DFT results

the reaction MoH2Cp2* → MoHCp2* + H* on Mo(110) precovered with 1.1 (Cp) per nm², 1.75 nm² cell by harmonic transition-state theory on optB88-vdW//rev-vdW-DF2 (remark: the same calculation in rev-vdW-DF2 missed its lab check on clean surfaces' barriers; the barrier may be far too high, as the path may not begin at the reactant's lowest pose; only an estimate, as no saddle converged; may be too fast, as any rise to the separated fragments isn't counted) -> log10 of the reactive uptake coefficient at 300 °C, excluding site blocking by the layer 0.0
dissociation of adsorbed NH3 to adsorbed NH2 and H on Rh(111) with 1.9 preadsorbed acetylacetonate ligands per nm², 1.57 nm² cell, acac: acetylacetonate by harmonic transition-state theory on rev-vdW-DF2 (remark: this method missed its lab check on clean surfaces' barriers; any barrier to entering the layer is left out) -> log10 of the reactive uptake coefficient at 300 °C, excluding site blocking by the layer -3.7
the reaction HCOOH* → COOH* + H* on Ru(0001) precovered with 1.3 PhEt per nm², 1.59 nm² cell, PhEt: ethylbenzene by harmonic transition-state theory on RPBE//rev-vdW-DF2 (remark: any barrier to entering the layer is left out) -> log10 of the reactive uptake coefficient at 300 °C, excluding site blocking by the layer -10.9
splitting of surface-bound SiH4 into adsorbed SiH3 and one hydrogen adatom on the silicon-terminated (112) face of tetragonal MoSi2 precovered with 14.5 fluorine atoms per square nanometer, 1.24 nm² cell by harmonic transition-state theory on RPBE//rev-vdW-DF2 (remark: the layer has a lower arrangement that the search missed; the barrier may be too high, as the path starts above the reactants' lowest state; the saddle has no imaginary mode on a rigid slab; the surface itself rearranges; the layer rearranges into a higher form than its reference, and a lower one may exist; may include a further rebuilding of the surface) -> log10 of the reactive uptake coefficient at 300 °C, excluding site blocking by the layer -22.1
reaction Ir(EtCp)(cod)* → Ir(cyclo[CCH2CH2CHCHCH2CH2CH])(EtCp)* + H* on Ir(111) precovered with 1.2 (EtCp) per nm², 1.61 nm² cell, cod: 1,5-cyclooctadiene by harmonic transition-state theory on optB88-vdW//rev-vdW-DF2 (remark: the same calculation in rev-vdW-DF2 missed its lab check on clean surfaces' barriers; any barrier to entering the layer is left out; may be too fast, as any rise to the separated fragments isn't counted) -> log10 of the reactive uptake coefficient at 300 °C, excluding site blocking by the layer 0.0
TiSi(210) surface reaction Si3H8* → SiH3SiH2SiH2* + H* (Si-terminated slab, cell edges b < c < a) by harmonic transition-state theory on rev-vdW-DF2 (remark: this method missed its lab check on barriers; it probably has a faster way to split) -> log10 of the reactive uptake coefficient per gas-surface collision at T = 300 °C 0.0
reaction Cu(acac)2* → Cu(acac)* + acac* on Al-terminated θ-CuAl2(001) precovered with 15.9 Al per nm², 1.83 nm² cell, acac: acetylacetonate by harmonic transition-state theory on rev-vdW-DF2 (remark: this method missed its lab check on clean surfaces' barriers; the saddle is mainly another motion than the bond's breaking; may be too fast, as any rise to the separated fragments isn't counted) -> log10 of the reactive uptake coefficient per gas-surface collision at T = 300 °C 0.0
AlHF2* → AlHF* + F* on Al/Ir-terminated IrAl(110) by harmonic transition-state theory on RPBE//rev-vdW-DF2 (remark: the saddle has no imaginary mode on a rigid slab) -> log10 of the reactive uptake coefficient per gas-surface collision at T = 300 °C 0.0
reaction HCl* → Cl* + H* on Si-terminated C54-TiSi2(111) precovered with 7.3 Cl per nm², 1.36 nm² cell by harmonic transition-state theory on optB88-vdW//rev-vdW-DF2 (remark: the same calculation in rev-vdW-DF2 missed its lab check on clean surfaces' barriers; the layer has a lower arrangement that the search missed; the surface itself rearranges; counts from the reactant's rearranged layer; the top may be too high, as its layer is in a higher form than the reactant's; may include a further rebuilding of the surface) -> log10 of the reactive uptake coefficient at 300 °C, excluding site blocking by the layer -2.7
elementary step Al(CH3)3* → Al(CH3)2* + CH3* on the Al/Ni termination of NiAl(110) in the presence of 22.4 preadsorbed Ni atoms/nm², 0.94 nm² cell by harmonic transition-state theory on r2SCAN+rVV10//rev-vdW-DF2 (remark: the same calculation in rev-vdW-DF2 missed its lab check on clean surfaces' barriers; the surface itself rearranges; may include the slab's own magnetism; may be too fast, as any rise to the separated fragments isn't counted) -> log10 of the reactive uptake coefficient per gas-surface collision at T = 300 °C 0.0
reaction Al(CH3)2Cl* → Al(CH3)2* + Cl* on Al-terminated γ-TiAl(110) precovered with 8.8 Cl per nm², 1.37 nm² cell by harmonic transition-state theory on r2SCAN+rVV10//rev-vdW-DF2 (remark: the same calculation in rev-vdW-DF2 missed its lab check on clean surfaces' barriers; the barrier may be far too high, as the path may not begin at the reactant's lowest pose; the surface itself rearranges; counts from the reactant's rearranged layer; the search may have missed a lower arrangement of the layer; may include a further rebuilding of the surface; the layer is metastable; getting through the layer probably has a higher barrier; the slab's lower magnetic state isn't used; may be too fast, as any rise to the separated fragments isn't counted) -> log10 of the reactive uptake coefficient at 300 °C, excluding site blocking by the layer -12.6
reaction AlH3(N(CH3)3)* → AlH2(N(CH3)3)* + H* on Al-terminated RuAl(100) precovered with 14.9 Al per nm², 1.07 nm² cell by harmonic transition-state theory on RPBE//rev-vdW-DF2 (remark: the layer is metastable; may be too fast, as any rise to the separated fragments isn't counted) -> log10 of the reactive uptake coefficient per gas-surface collision at T = 300 °C -4.9